Computed values

Formula; Functional; Remark; Δ_rE for separately adsorbed species [eV]
CH3NCH(ads) → CH3N(ads) + CH(ads) on Al-terminated ZrAl3-type ZrAl3(110); optB88-vdW//rev-vdW-DF2; not checked against measurements; -0.78